A magnesium dopant on an aluminum site complexed with the aluminum vacancy in sapphire (Al2O3) (charge -1, spin 1/2, about C1 symmetry, nucleus: Al with 6 O at 1.76 to 2.08 Å, 1.92 Å from the atom with the most spin) was studied in HSE06 (remark: the ground state is unsure; the isotropic part lacks core polarization), where its isotropic ²⁷Al HFCC equals -15.8 MHz and its axial hyperfine coupling constant b of ²⁷Al with A∥ = a + 2b equals 1.33 MHz.